First-principles data

[r2SCAN+rVV10] AlMe2(OiPr) adsorbed on α-cristobalite SiO2(101) with 4.9 Si-CH3 per nm², undissociated, 0.61 molecules/nm²: substrate deformation energy E_def,sub = 0.02 eV, adsorbate deformation energy = 0.03 eV, interaction energy of the deformed adsorbate and surface = -0.55 eV, non-local dispersion part of the adsorption energy = -0.32 eV
[r2SCAN+rVV10] SiH3(NiPr2) adsorbate on a fluorinated m-HfO2(-111) slab, 18.3 F atoms/nm², undissociated, 0.76 molecules/nm² (remark: the surface is metastable, as it has a lower form; a bond of the surface opens): substrate deformation energy E_def,sub = 0.32 eV, adsorbate deformation energy = 0.13 eV, interaction energy of the deformed adsorbate and surface = -1.36 eV, non-local dispersion part of the adsorption energy = -0.48 eV
[r2SCAN+rVV10] MeSO3H adsorbed on β-Si3N4(0001) with 6.0 F and 6.0 NH per nm², undissociated, 0.67 molecules/nm²: substrate deformation energy E_def,sub = 0.08 eV, adsorbate deformation energy = 0.04 eV, interaction energy of the deformed adsorbate and surface = -0.85 eV, non-local dispersion part of the adsorption energy = -0.27 eV
[r2SCAN+rVV10] SiMe3Cl adsorbed on amorphous Al2O3 with 7.2 F per nm², undissociated, 0.90 molecules/nm² (remark: one small patch, and a learned potential made the glass; the surface is metastable, as it has a lower form): substrate deformation energy E_def,sub = 0.29 eV, adsorbate deformation energy = 0.12 eV, interaction energy of the deformed adsorbate and surface = -1.42 eV, non-local dispersion part of the adsorption energy = -0.31 eV